{"compound": "surface reaction CH₂CHCHCO(ads) + O(ads) → CHCHCHCO(ads) + OH(ads) on Ru(0001)", "method": "harmonic transition-state theory on r2SCAN+rVV10//rev-vdW-DF2", "remark": "the same calculation in rev-vdW-DF2 missed its lab check on barriers", "log10 of the forward rate constant in s⁻¹ (200 °C, per site at unit coverages)": -3.4, "log10 of the forward rate constant in s⁻¹ (300 °C, per site at unit coverages)": -0.5, "log10 of the forward rate constant in s⁻¹ (400 °C, per site at unit coverages)": 1.6, "log10 of the backward rate constant in s⁻¹ (300 °C, per site at unit coverages)": 2.0}
{"compound": "gaseous V(SH)", "system": "name: (sulfanyl)vanadium", "method": "PBE0-D3(BJ)//ωB97X-D3(BJ)", "remark": "not checked against measurements; not a one-electron transition, so may not be a spectrum's first strong band", "vertical electron affinity [eV]": 0.72, "anion vertical detachment energy [eV]": 0.84}
{"compound": "planar-constrained hexagonal h-Al₀.₆₇Sc₀.₃₃N with 16.7% of the cations replaced by B", "system": "epitaxially strained to the (0001) plane of the wurtzite phase at 0% biaxial strain, single Al₂₄Sc₁₆B₈N₄₈ SQS", "method": "r2SCAN+rVV10", "volume per cation site [Å³]": 21.20, "c/a ratio": 1.469, "mean in-plane stress (positive if tensile) [GPa]": -9.4}
{"compound": "gas-phase reaction In(OiPr)3 + NH3 → In(NH2)(OiPr)2 + iPrOH", "method": "transition-state theory on r2SCAN-D4//PBE0-D3(BJ)", "remark": "not checked against measurements; the saddle lies below the separated products; the reactants first form a complex; the barrier from the reactants' complex may be much higher", "log10 of the rate per molecule in s⁻¹ under 100 Pa of the co-reactant (200 °C)": 6.5, "log10 of the rate per molecule in s⁻¹ under 100 Pa of the co-reactant (300 °C)": 6.1, "log10 of the rate per molecule in s⁻¹ under 100 Pa of the co-reactant (400 °C)": 5.6}
{"compound": "rock salt ZnO with Cd on 25% of the cation sites", "system": "stress-free, one quasi-random Zn36Cd12O48 cell", "method": "r2SCAN+rVV10", "effective coordination number of Zn": 5.8, "mean bond length of Zn [Å]": 2.142, "effective coordination number of Cd": 5.9, "mean bond length of Cd [Å]": 2.283, "effective coordination number of O": 5.7, "mean bond length of O [Å]": 2.169}
{"compound": "free-standing HfO₂ slab (parent phase: polar orthorhombic Pca21, orientation: (011), cation layers: 8)", "system": "polar axis along c, 1 O per surface replaced by 2 Cl each, per 37 Å² cell", "method": "r2SCAN+rVV10", "remark": "not checked against measurements; it may have no barrier to the lower form; only metastable", "change from the bulk in the spacing between cation layers 7 and 8 (counted from the polarization's positive face) [%]": -16.5}
{"compound": "the gas-phase reaction AlMe2(CH2tBu) → AlMe2 + CH2tBu", "method": "ωB97M(2)//PBE0-D3(BJ)", "remark": "not checked against measurements", "bond dissociation enthalpy at 298 K [kJ/mol]": 336.8}
{"compound": "AlH(CH₃)₂F* dissociation to AlH(CH₃)F* + CH₃* on Al₃Ti(110)-Al", "method": "rev-vdW-DF2", "remark": "this method puts whole depositions too far uphill", "reaction energy (each species adsorbed separately) [eV]": -0.04}
{"compound": "SiO₂/4H-SiC(112̄0) interface", "system": "Si atom (bonded to 2 O at 1.61 to 1.65 Å and 2 C at 1.89 to 2.10 Å; 1.4 Å from the defect's centre; 0.5 Å into the amorphous SiO2 from the interface) at an O vacancy (charge 0; 0.6 Å into the amorphous SiO2 from the interface) in a stack", "method": "PBEsol ΔSCF on HSE06 geometries", "remark": "atoms' shifts narrowly missed their lab check; one small model of the interface; the frozen core made Si's shifts 12% too large in test molecules; includes this model's interface dipole", "core-level Si 2p binding-energy shift (relative to the mean line inside the 4H-SiC without the defect) [eV]": 1.57, "initial-state part of the Si 2p shift (relative to the mean line inside the 4H-SiC without the defect) [eV]": 1.19, "final-state (screening) part of the Si 2p shift (relative to the mean line inside the 4H-SiC without the defect) [eV]": 0.38}
{"compound": "one N-for-Al substitution 4.7 Å deep in θ-CuAl₂(001) with Al termination", "system": "N shifts off the site during geometry optimization", "method": "rev-vdW-DF2", "remark": "this method missed its lab check on pure metals; metastable, as a structure with a displaced host atom lies lower", "substitution energy (N taken from gaseous NH3 minus 3/2 H2, Al returned to solid Al) [eV]": 0.84}
{"compound": "CH₃O* on Cu(111)", "system": "simulation cell of 0.9 nm² in the surface plane", "method": "rev-vdW-DF2", "remark": "a forced packing, past saturation", "work function (12.2 per nm²) [eV]": 4.57, "mean Bader charge per adsorbate (12.2 per nm²) [e]": -0.55}
{"compound": "gaseous RhCp(CO)(NCMe)", "system": "name: (acetonitrile)(carbonyl)(cyclopentadienyl)rhodium", "method": "PBE0-D3(BJ)//ωB97X-D3(BJ)", "remark": "not checked against measurements", "vertical ionization energy [eV]": 6.27, "adiabatic ionization energy [eV]": 6.08, "adiabatic electron affinity (the anion is rearranged) [eV]": 0.67, "anion vertical detachment energy (the anion is rearranged) [eV]": 2.04}
{"compound": "Σ3 [11̄0] (110)/(114) asymmetrical tilt grain boundary in bcc molybdenum", "method": "LAK + Landauer transport", "remark": "the same calculation in r2SCAN missed its lab check", "specific resistance [fΩ m²]": 0.912, "mean electron reflection probability (incident from the (110) grain) [%]": 49.7, "mean electron reflection probability (incident from the (114) grain) [%]": 52.7, "Landauer conductance per area [×10¹⁵ S/m²]": 0.5609}
{"compound": "bare RuAl (110) substrate", "system": "O atom (in CHO2; bonded to C, and to Al and Ru of the surface) of reacted HCOOH (split into CHO2 (on Al and Ru) and H (on Ru)), adsorption density 1.00 nm⁻²", "method": "r2SCAN ΔSCF on r2SCAN+rVV10 geometries", "remark": "not checked against measurements; other products may be lower", "core-level O 1s binding-energy shift (relative to O bonded to C in gaseous HCOOH, after adding the adsorbate-free surface's work function) [eV]": -2.83, "initial-state part of the O 1s shift (relative to O bonded to C in gaseous HCOOH, after adding the adsorbate-free surface's work function) [eV]": 1.31, "final-state (screening) part of the O 1s shift (relative to O bonded to C in gaseous HCOOH, after adding the adsorbate-free surface's work function) [eV]": -4.14}
{"compound": "aq. reaction producing Si(OH)₃(NH₂) + H₂O from NH₃ + Si(OH)₄", "system": "1 M undissociated species in pure water, implicit solvent only", "method": "r2SCAN-D4/SMD//B3LYP-D4", "remark": "checked against only a few measurements", "Gibbs energy of reaction at 25 °C [kJ/mol]": 47.3}
{"compound": "amorphous phase of SiO₂", "system": "one H2 molecule, guest at the saddle point in one glass model's migration bottleneck, inside a ring with 6 Si and 6 O members, centred 2.3 Å from the nearest atom before gas insertion, tightest contact H to O 2.42 Å", "method": "r2SCAN+rVV10", "remark": "a learned potential made the glass", "harmonic wavenumber of the guest with the glass held still (highest mode) [cm-1]": 4460, "harmonic wavenumber of the guest with the glass held still (2nd highest mode) [cm-1]": 650, "harmonic wavenumber of the guest with the glass held still (3rd highest mode) [cm-1]": 570, "harmonic wavenumber of the guest with the glass held still (4th highest mode) [cm-1]": 430, "harmonic wavenumber of the guest with the glass held still (5th highest mode) [cm-1]": 270}
{"compound": "gaseous Ta(NtBu)(NEtMe)", "system": "name: (tert-butylimido)(ethylmethylamido)tantalum", "method": "ωB97M-V//ωB97X-D3(BJ)", "change in the cation's energy on relaxing from the neutral's geometry (the cation is rearranged) [eV]": -0.33, "change in the anion's energy on relaxing from the neutral's geometry [eV]": -0.30}
{"compound": "amorphous Si₃N₄, surface groups: 4.3 NH₂/nm² + 4.3 NH/nm²", "system": "reaction AlH3(NMe3) → AlH3* + NMe3 (AlH3(NMe3) = trihydrido(trimethylamine)aluminium), 1.16 nm² surface unit cell, gas-phase pressure of 10 Pa", "method": "transition-state theory on HSE06-D3(BJ)//r2SCAN+rVV10", "remark": "r2SCAN+rVV10 missed its lab check on sticking probabilities; its edge-sharing tetrahedra may be unusually reactive; one patch of a glass that a learned potential made; the saddle may be that of another motion; the slab has a lower form", "log10 of the net rate per site in s⁻¹, ignoring competing reactions (150 °C)": 4.4, "log10 of the net rate per site in s⁻¹, ignoring competing reactions (250 °C)": 4.4, "log10 of the net rate per site in s⁻¹, ignoring competing reactions (350 °C)": 4.3, "log10 of the net rate per site in s⁻¹, ignoring competing reactions (450 °C)": 4.3}
{"compound": "third saddle point along the reaction path for Si–O bond rupture by HF in water-solvated Si(OSiH₃)F₂-OSiH₃ (cluster model for SiO₂)", "system": "4 further explicit waters, etchant at 1 mol/L, associative path; at this point: H transfer", "method": "ωB97M-V/SMD//B3LYP-D4", "Si-O Wiberg bond order (bond to the leaving group)": 0.44, "intrinsic atomic orbital charge on the central Si [e]": 1.94, "intrinsic atomic orbital charge on the leaving O [e]": -0.88}
{"compound": "the gas-phase dissociative electron attachment e⁻ + AlH2(OSiMe3) → AlH2 + OSiMe3⁻", "method": "CCSD(T)//ωB97X-D3(BJ)", "remark": "not checked against measurements", "thermochemical threshold energy at 0 K [eV]": 2.85}
{"compound": "the aqueous reaction H3PO4 + Si(OH)3(SiH3) → Si(OH)3(OP(O)(OH)2) + SiH4", "system": "undissociated molecules at 1 mol/L in pure water, no explicit solvent", "method": "PBE0-D3(BJ)/SMD//B3LYP-D4", "remark": "checked against only a few measurements", "Gibbs energy of reaction at 25 °C [kJ/mol]": -102.9}
{"compound": "decomposition of adsorbed Co(CO)₂ to adsorbed Co(CO) and adsorbed CO on Co/Si-terminated CoSi₂(110)", "method": "r2SCAN+rVV10//rev-vdW-DF2", "remark": "the same calculation in rev-vdW-DF2 missed its lab check; no saddle was found on the path", "energy of the proposed path's top above the adsorbed reactant [eV]": 0.19}
{"compound": "tetragonal molybdenum silicide (MoSi₂)", "space_group": "I4/mmm, #139", "system": "Co incorporated on the Si sublattice", "method": "r2SCAN + defect scattering theory", "remark": "not checked against measurements; only the initial slope, as a whole at.% may add far less; may not be converged with the cell's size", "residual resistivity in the dilute limit (averaged over directions) [μΩ cm per at.%]": 64.2, "residual resistivity in the dilute limit (along a) [μΩ cm per at.%]": 64.2, "residual resistivity in the dilute limit (along c) [μΩ cm per at.%]": 64.2}
{"compound": "Al₀.₆₇Sc₀.₃₃N in the NaCl (B1) structure with 12.5% hafnium on the metal sites and compensating metal vacancies on 4.17% of them", "system": "unstressed, disorder represented by a single Al₂₄Sc₁₆Hf₆N₄₈ quasirandom cell", "method": "HSE06 on r2SCAN+rVV10 geometries", "remark": "this method missed its lab check", "calculated band gap (counting any defect levels) [eV]": 1.40}
{"compound": "adsorbate-free cubic-phase TaN(100) with structural distortion", "system": "surface Ta atom (bonded to 5 N, and to F of the adsorbate; 0.6 Å below the adsorbate-free surface's top heavy atom; one of 4 alike) beside intact adsorbed MoF6, adsorption density 0.65 nm⁻²", "method": "PBEsol ΔSCF on r2SCAN+rVV10 geometries", "remark": "its lab check passed, but had no case like this; the thin slab distorts; the surface is metastable, as it has a lower form; the slab is probably too thin, so it may be 0.4 eV off; its calibration, in a metal, may not carry over; at best metastable, as a reacted form is lower", "core-level Ta 4f7/2 binding energy (from the Fermi level, calibrated to one measured line) [eV]": 23.93}
{"compound": "Cu₂O(100) with 5.6 bridging OH/nm² (model of native copper oxide)", "system": "reaction O-[C4H12NSi]* + MoCl5 → O-MoCl4* + [C4H12NSi]Cl at a full inhibitor layer of bis(dimethylamino)dimethylsilane (bound by SiMe2(NMe2)2 + H* → SiC4H12N* + C2H7N; 1.4 per nm²), lateral cell area: 1.43 nm²", "method": "rev-vdW-DF2//r2SCAN+rVV10", "remark": "not checked against measurements", "transition-state energy (relative to the separated reactants) [eV]": 0.39, "activation barrier (from the adsorbed state) [eV]": 1.90, "reaction energy (from the separated reactants to the adsorbed products) [eV]": -0.94, "reaction energy (from the separated reactants to the separated products) [eV]": -1.22}
{"compound": "Al(C2H5)2Cp adsorbed on Al-terminated Al3Ta(110)", "method": "detailed balance with unit sticking on rev-vdW-DF2", "remark": "this method missed its lab check on binding energies; some starts fell apart, so it may be short-lived", "log10 of the desorption rate constant in s⁻¹ (200 °C)": 8.9, "log10 of the desorption rate constant in s⁻¹ (300 °C)": 10.5, "log10 of the desorption rate constant in s⁻¹ (400 °C)": 11.5}
{"compound": "4L MoSe₂ (AbA BaB AbA BaB)", "system": "site order: bottom to top, uppercase = anion", "method": "LDA", "remark": "not checked against measurements", "calculated band gap [eV]": 0.84}
{"compound": "wurtzite AlN with Yb on 16.7% of the cation sites", "system": "stress-free, one quasi-random Al40Yb8N48 cell, single domain", "method": "r2SCAN+rVV10", "clamped-ion piezoelectric constant e33 [C/m²]": -0.47, "internal-strain part of the piezoelectric constant e33 [C/m²]": 2.34, "clamped-ion elastic constant C33 [GPa]": 414}
{"compound": "gas-phase electron-impact dissociative ionization e + SnF₃ → SnF₂⁺ + F + 2e", "method": "ωB97M-V//ωB97X-D3(BJ)", "remark": "not checked against measurements", "thermochemical threshold energy at 0 K [eV]": 13.62}
{"compound": "the aqueous cleavage of the Si-O bond of Si(C3H7)(OH)2-OSiH3 (a cluster model of a low-k film or a silane's monolayer) by OH⁻", "system": "3 further explicit waters, etchant at 1 mol/L, associative path", "method": "r2SCAN-D4/SMD//B3LYP-D4", "remark": "this method missed its lab check; the change with temperature is unreliable", "log10 of the Eyring rate per bond in s⁻¹ (80 °C, 1 mol/L of etchant)": 3.6}
{"compound": "amorphous InGaZnO_x (In/Ga/Zn molar ratio 3/1/2)", "system": "Ga atom (bonded to 4 O; 3.25 Å from the defect) at an O vacancy (charge +2; the missing O was bonded to 1 In, 1 Ga and 2 Zn; nearest metals Zn at 2.3 Å, In at 2.7 Å, Zn at 2.7 Å, Ga at 2.9 Å and Ga at 3.3 Å)", "method": "r²SCAN", "remark": "not checked against measurements; a learned potential made the glass; without the cell's charged background, about 0.2 eV higher per unit of positive charge; with the core hole its sign may differ", "initial-state Ga 1s binding-energy shift (relative to its element's mean in the defect-free film) [eV]": -0.06, "initial-state Ga 1s binding-energy shift (relative to the same atom without the defect) [eV]": 0.00}